First-principles data

Within HSEsol+SOC, AlCuGaPt (F4̄3m) is found to have a N(E) within ~0.2 eV of EF of 0.184 states/eV per atom and an average band velocity magnitude at EF of 12.93 10⁵ m/s.